Formula; Symmetry; Case; Functional; Result
V2OF4; P-1; Sn substituting for V, 1 in 8; DFT (r2SCAN); "computed widest gap near the Fermi level 0.625 eV; computed gap between filled and empty levels 0.625 eV"
GaIn2SSe2; P3m1, trigonal; neutral S_Ga defect (site 1 of 2), 36 atoms per supercell; MS-B86bl; "net spin moment of the cell 1 μB; largest spin moment on one atom 0.249 μB"